First-principles data

BiNb2AsS4 (#164) by PET-OMAD-S (machine-learned potential) → formation energy -0.84 eV per atom